First-principles data

Within rev-vdW-DF2, the reaction AlCl2I* → AlClI* + Cl* on Al/Rh-terminated RhAl(110) (remark: the saddle has no imaginary mode on a rigid slab) is found to have a Al-Cl distance in the transition state (breaking bond) of 3.23 Å, a net Bader charge on the adsorbate in the transition state of -0.05 e and a zero-point correction to the forward barrier of 0.00 eV.
Within rev-vdW-DF2//r2SCAN+rVV10, the reaction Ru(tmm)(CO)3 → Ru(tmm)(CO)2* + CO* (Ru(tmm)(CO)3 = tricarbonyl(trimethylenemethane)ruthenium) at a full inhibitor layer of hexafluoroacetylacetone (enol) (bound by Hhfac → C5HO2F6* + ½ H2; 2.8 per nm²) on clean TiN (100) facet (simulation cell cross-section 1.78 nm²) (remark: not checked against measurements; from a constrained structure, not a true saddle; its electronic state is in doubt) is found to have a transition-state energy (relative to the separated reactants) of 3.75 eV, an activation barrier (from the adsorbed state) of 4.11 eV and a shift of the transition-state energy by the inhibitor (inhibited less uninhibited surface, each at its best site) of 4.05 eV.
the gas-phase ion-pair formation e⁻ + PH2(SiMe3) → PH2⁻ + SiMe3⁺ + e⁻ was studied in ωB97M-V//ωB97X-D3(BJ) (remark: not checked against measurements), where its thermochemical threshold energy at 0 K equals 8.11 eV.
An O atom (bonded to C, and to Zr of the surface) of intact adsorbed HCOOH on clean monoclinic ZrO₂(-111) slab (at a coverage of 0.75/nm²) was studied in r2SCAN ΔSCF on r2SCAN+rVV10 geometries (remark: not checked against measurements; at best metastable, as a reacted form is lower), where its core-level O 1s binding-energy shift (relative to O bonded to C in gaseous HCOOH) equals -2.45 eV, its initial-state part of the O 1s shift (relative to O bonded to C in gaseous HCOOH) equals -0.18 eV and its final-state (screening) part of the O 1s shift (relative to O bonded to C in gaseous HCOOH) equals -2.27 eV.
Within r2SCAN molecular dynamics, the recoil ejection of F from the surface of Si(100)-(2×1), with one OH and one H on each dimer, and every OH on the same side of the row, then modified (OH replaced by F: 0.8 per nm²) (kick along the outward normal to the F atom, which has 1 F-Si bond to the surface and lies 0.59 Å below the highest atom, 1.18 nm² cell at 0 K, one trajectory after a recoil of 6.737 eV) is found to have a rise of the F (at 6.8 fs) of 0.53 Å, a rise of the F (at 14.87 fs) of 1.06 Å, a rise of the F (at 23.87 fs) of 1.54 Å, a rise of the F (at 34.37 fs) of 2.00 Å, a rise of the F (at 49.37 fs) of 2.55 Å and a rise of the F (at 64.37 fs) of 3.03 Å.
the anatase polymorph of TiO₂ with 1 Be and 2 Ta incorporated substitutionally at Ti sites for every 8 formula units (most favorable arrangement found, P1 symmetry, no external stress, a ≤ b in the ideal anatase frame) was studied in PBEsol on r2SCAN+rVV10 geometries (remark: this method missed its lab check), where its optical permittivity along a equals 5.92, its optical permittivity along b equals 6.06 and its optical permittivity along c equals 5.49.
A Zn atom (bonded to 3 O and 1 H; to 4 O without the defect; 1.70 Å from the defect) at an O vacancy holding two H (charge +2; as one H on metal and a hydroxyl; the missing O was bonded to 1 In, 1 Ga and 2 Zn; nearest metals Ga at 1.9 Å, Zn at 2.1 Å, Zn at 2.5 Å, In at 2.6 Å and Ga at 3.5 Å) in InGaZnO₄ quenched into the amorphous state at 3 K ps⁻¹ was studied in LAK on r2SCAN geometries (remark: such values missed their lab check; a learned potential made the glass; includes a lasting rearrangement of the glass), where its quadrupole coupling C_Q of ⁶⁷Zn equals 14.1 MHz.
the third transition state in the aqueous cleavage of the Si-Si bond of Si(OH)3-SiH2OH (a cluster model of silicon) by F⁻ (3 further explicit waters, etchant at 1 mol/L, associative path; at this point: H transfer) was studied in ωB97M-V/SMD//B3LYP-D4, where its intrinsic atomic orbital charge on the central Si equals 1.96 e and its intrinsic atomic orbital charge on the leaving Si equals 0.39 e.
subsurface H_i in CuAl₂(001) (θ phase, Al termination) (weakest-bound of 7 H_ads per cell (9.6 nm⁻²) taken to its lowest-energy site with depth between 2.15 and 5 Å, the rest remaining H_ads) was studied in RPBE on rescaled rev-vdW-DF2 geometries (remark: the same calculation in rev-vdW-DF2 missed its lab check on pure metals), where its energy relative to H on the surface equals 0.46 eV.
TiSi₂ (space group Fddd, orthorhombic) (C54 structure, axes b < a < c, in compression along [001], other stresses relaxed) was studied in r²SCAN, where its true compressive stress (at 0.8% compressive strain) equals 3.49 GPa, its true compressive stress (at 2% compressive strain) equals 9.03 GPa, its true compressive stress (at 4% compressive strain) equals 19.0 GPa, its true compressive stress (at 6% compressive strain) equals 29.6 GPa, its true compressive stress (at 8% compressive strain) equals 41.1 GPa and its true compressive stress (at 10% compressive strain) equals 53.5 GPa.
bare Mo(110) following sulfur adsorption, 14.3 × 10¹⁴ cm⁻² S added (0.84 nm^2 surface supercell) was studied in r2SCAN+rVV10 (remark: a rebuilt layer, which a real surface needn't reach; from a provisional projection), where its mean ICOHP of the intact back bonds to Mo before the modification (surface Mo bonded to 1 S of the added atoms) equals -2.03 eV and its mean ICOHP of the intact back bonds to Mo after the modification (surface Mo bonded to 1 S of the added atoms) equals -1.90 eV.
Within a collision-limit estimate on r2SCAN-D4//PBE0-D3(BJ), the gas-phase reaction GaCl3(NH3) → GaCl3 + NH3 (remark: not checked against measurements) is found to have a log10 of an upper bound on the high-pressure rate constant in s⁻¹ (200 °C) of 2.9, a log10 of an upper bound on the high-pressure rate constant in s⁻¹ (300 °C) of 5.4 and a log10 of an upper bound on the high-pressure rate constant in s⁻¹ (400 °C) of 7.1.